Simulation summary

We ran DFT (r2SCAN) on VSbO5 in Cmcm (remark: without LO-TO splitting) and found that its highest zone-center phonon is 1039 cm⁻¹.

We ran r²SCAN+rVV10 on Cs3Mn2GeCl9 in Amm2 and found that its density-of-states mass of the electrons is 1.65 mₑ, its electron mass in the lightest direction is 0.46 mₑ, its electron mass in the heaviest direction is 2.99 mₑ, its electrons' distance to the next band at their edge is 0.04 eV, its density-of-states mass of the holes is 0.57 mₑ and its hole mass in the lightest direction is 0.18 mₑ.